Computed values

Within PET-MAD-S 1.6 (machine-learned potential), a freestanding sheet of MoReS₂Se₂ (+4.5% uniaxial strain in its plane, at right angles to a shortest lattice vector, other dimensions held) is found to have an energy difference ΔE with respect to the unstrained lattice of 14.63 meV atom⁻¹ and a 2D uniaxial stress σ (positive in tension) of 3.366 N/m.

Ga3Nb3N8 (Pm) (-1% biaxial strain in the (100) plane) was studied in GGA-PBE, where its energy difference ΔE with respect to the unstrained lattice equals 1.564 meV atom⁻¹ and its average in-plane stress (σ_xx + σ_yy)/2 (tensile > 0) equals -1.717 GPa.

AlBaHSi (P3m1, No. 156) (+1% biaxial strain in the (10-10) plane) was studied in GGA-PBE, where its energy difference ΔE with respect to the unstrained lattice equals 1.116 meV atom⁻¹ and its average in-plane stress (σ_xx + σ_yy)/2 (tensile > 0) equals 0.964 GPa.

Within AM05, trigonal Te (P3₂21, No. 154) (+1.6% uniaxial strain along [11-20]) is found to have an energy difference ΔE with respect to the unstrained lattice of 0.666 meV atom⁻¹ and a uniaxial stress (tension positive) of 0.395 GPa.